First-principles data

Crystal  Case  Method  Remark  Result
4H-carborundum  F–vacancy defect pair (F_C–Vac_C), both on k sites of C, spin moment 1 μB in charge state 0 and 0 μB in charge state -1  HISS  -  total mass-weighted distortion ΔQ (0/-1) 5.02 amu^½ Å; max. atomic displacement, 0/-1 0.82 angstrom
gallium mononitride  Ca–vacancy defect pair (Ca_Ga–Vac_Ga), total spin moment of 1 μB in the -1 charge state and 2 μB in the -2 charge state, with a metastable structure in the -1 charge state  DD-r2SCAN  may be a broken-symmetry spin state; one charge is never the lowest (negative U); the pair isn't bound at some charges  total mass-weighted distortion ΔQ (-1/-2) 2.30 amu^½ Å; max. atomic displacement, -1/-2 0.25 angstrom